{"compound": "step in which adsorbed CHCCHCCH and adsorbed O react to give adsorbed CHCCHCC and adsorbed OH on Ru(0001)", "method": "RPBE//rev-vdW-DF2", "activation barrier from the separately adsorbed reactants [eV]": 1.82}
{"compound": "the aqueous cleavage of the Si-N bond of Si(OSiH3)3-NHSiH3 (a cluster model of silicon oxynitride) by HF", "system": "3 further explicit waters, etchant at 1 mol/L, an alternative to the lowest path found, associative path", "method": "ωB97M-V/SMD//B3LYP-D4", "remark": "this method missed its lab check; ωB97M-V's Si-N barriers are far below those from measured etch rates", "Gibbs energy barrier at 25 °C (largest rise from the reactants or any minimum reached first) [kJ/mol]": 60.5}
{"compound": "gas-phase oxidative addition (OA) step [Rh(acac)(CO)] + SiH2Cl2 → [RhH(SiHCl2)(acac)(CO)]", "system": "acac: acetylacetonate", "method": "ωB97X-D3(BJ)", "Si-H distance (broken bond, in the product) [Å]": 2.03, "Si-H Mayer bond order (broken bond, in the product)": 0.22, "Rh-Si distance (new bond in the product) [Å]": 2.23, "Rh-Si Mayer bond order (new bond in the product)": 1.01, "Rh-H distance (new bond in the product) [Å]": 1.56, "Rh-H Mayer bond order (new bond in the product)": 0.74}
{"compound": "Al-doped rutile TiO2 with 1 Al replacing Ti and 1 interstitial H per 8 formula units", "system": "fully strained (110) epilayer on MoO2, lowest-energy configuration sampled, SG P1, axes as in ideal rutile, a ≤ b", "method": "DFT-LDA", "remark": "not checked against measurements; undoped rutile TiO2 comes out much too soft; includes local shifts around the defects", "mean polar displacement of Ti along a [Å]": 0.047, "mean polar displacement of Ti along b [Å]": 0.032, "mean polar displacement of Ti along c [Å]": 0.032, "ionic polarization from formal charges [μC/cm²]": 12.7}
{"compound": "amorphous Ga2O3", "system": "O atom (bonded to 3 Ga; 2.02 Å from the defect) at an O vacancy holding one H (charge +1; as H on metal; the missing O was bonded to 3 Ga; nearest metals Ga at 1.7 Å, Ga at 1.9 Å, Ga at 2.1 Å, Ga at 3.3 Å and Ga at 3.4 Å)", "method": "r2SCAN meta-GGA", "remark": "not checked against measurements; a learned potential made the glass; without the cell's charged background, about 0.2 eV higher per unit of positive charge; with the core hole its sign may differ", "initial-state O 1s binding-energy shift (relative to its element's mean in the defect-free film) [eV]": 0.15, "initial-state O 1s binding-energy shift (relative to the same atom without the defect) [eV]": 0.25}
{"compound": "SiMe3(NMe2) adsorbed on bare InP(110)", "system": "adsorbed as the whole molecule, 0.68 per square nanometre", "method": "r2SCAN+rVV10", "shortest bond from adsorbate N to surface In [Å]": 2.39, "largest change in Si-N bond length on adsorption [Å]": 0.082, "largest change in C-N bond length on adsorption [Å]": 0.032, "largest change in Si-C bond length on adsorption [Å]": -0.013}
{"compound": "c-BAs", "system": "Co in an interstitial position, Δμ_i = 0 for all elements, relative to the elemental phases", "method": "rev-vdW-DF2 with HSE06 band edges", "remark": "a lower state may be missing; not checked against measurements", "formation energy with Fermi level in mid gap [eV]": 3.15, "most stable charge with Fermi level in mid gap [e]": 0.00}
{"compound": "perovskite-structured CdTiO3", "system": "stress-free, space group Pna21, pseudocubic axes a ≤ b ≤ c", "method": "DFT-LDA", "remark": "this method missed its lab check", "lattice constant a [Å]": 3.746, "lattice constant b [Å]": 3.746, "lattice constant c [Å]": 3.776, "volume per formula unit [Å³]": 52.98}
{"compound": "the Σ15 (5-12)[11-2] symmetric tilt grain boundary in diamond-cubic Ge", "method": "HSE06 hybrid DFT", "remark": "not checked against measurements; may depend on the cell's size", "grain boundary energy [J/m²]": 0.679}
{"compound": "hydroxylated monoclinic HfO2(-111), with 2.3 terminal OH and 2.3 bridging OH per nm²", "system": "C atom (in C9H24HfN3; bonded to 3 H and C; one of 3 alike) of the adsorbed product of the step O-H* + Hf(NEtMe)4 → O-Hf(NEtMe)3* + HNEtMe, coverage 0.76 per nm²", "method": "HSE06 ΔSCF on r2SCAN+rVV10 geometries", "remark": "its lab check passed, but had no case like this; the product may have lower forms", "core-level C 1s binding energy (from the vacuum level of the adsorbate-free surface, calibrated to one measured line) [eV]": 289.99}
{"compound": "gas-phase reaction MoCl4(OH) → MoCl4 + OH", "method": "ωB97M(2)//PBE0-D3(BJ)", "remark": "not checked against measurements", "bond dissociation enthalpy at 298 K [kJ/mol]": 255.3}
{"compound": "gas-phase DEA reaction CHFClI + e⁻ → CHFI⁻ + Cl", "method": "ωB97M-V//ωB97X-D3(BJ)", "remark": "not checked against measurements", "thermochemical threshold energy at 0 K [eV]": 1.87}
{"compound": "NH2/H-terminated Si(100)-(2×1) (one of each per dimer, all NH2 on the same side of the dimer row)", "system": "C atom (in C2H4O2; bonded to 2 O and C, and to Si of the surface) of reacted acetic acid (inserted into a surface Si-Si bond), at a coverage of 0.85/nm²", "method": "HSE06 ΔSCF on r2SCAN+rVV10 geometries", "remark": "not checked against measurements; other products may be lower", "core-level C 1s binding-energy shift (relative to C bonded to 2 O and C in gaseous AcOH) [eV]": -4.02}
{"compound": "BN", "space_group": "F-43m", "system": "interstitial F, charge -1, no free-carrier scattering", "method": "HSE06 (partly with r2SCAN force constants) + T-matrix and Boltzmann transport", "remark": "the same calculation in r2SCAN missed its lab check on dopants that give free carriers; the defect's scattering is probably a little low", "threshold defect concentration (lowering the lattice thermal conductivity at 300 K by 10%) [cm⁻³]": 4.6e+18, "threshold defect concentration (lowering the lattice thermal conductivity at 300 K by 50%) [cm⁻³]": 6.4e+19}
{"compound": "β-Si3N4(0001) with 6.0 NH2 and 6.0 NH per nm²", "system": "surface N atom (bonded to 2 H and Si, and to Hf of the adsorbate; donating an H bond to N; level with the adsorbate-free surface's top heavy atom) beside intact adsorbed Hf(OEt)4, coverage 0.67 per nm²", "method": "HSE06 ΔSCF on r2SCAN+rVV10 geometries", "remark": "its lab check passed, but had no case like this", "core-level N 1s binding energy (from the vacuum level of the adsorbate-free surface, calibrated to one measured line) [eV]": 402.47, "core-level N 1s binding-energy shift (relative to the substrate's own line) [eV]": 2.04}
{"compound": "wurtzite InN", "system": "substitutional Mg impurity at the In site, charge state -1, free-carrier scattering neglected, directionally averaged", "method": "HSE06 (partly with r2SCAN force constants) + T-matrix and Boltzmann transport", "remark": "the same calculation in r2SCAN missed its lab check on dopants that give free carriers; the defect's scattering is probably a little low", "lattice thermal conductivity at 300 K (1e17 defects/cm³) [W/(m K)]": 132, "lattice thermal conductivity at 300 K (1e18 defects/cm³) [W/(m K)]": 130, "lattice thermal conductivity at 300 K (1e19 defects/cm³) [W/(m K)]": 115, "lattice thermal conductivity at 300 K (1e20 defects/cm³) [W/(m K)]": 74.0, "lattice thermal conductivity at 300 K (1e21 defects/cm³) [W/(m K)]": 30.4}